{"formula": "bcc Fe", "sg": "Im-3m", "case": "(001) surface, 4.2 Å film", "xc": "DFT (PBE)", "vacuum work function [eV]": 3.80, "observed": "work function 4.4 eV ((001) face, approximate value)"}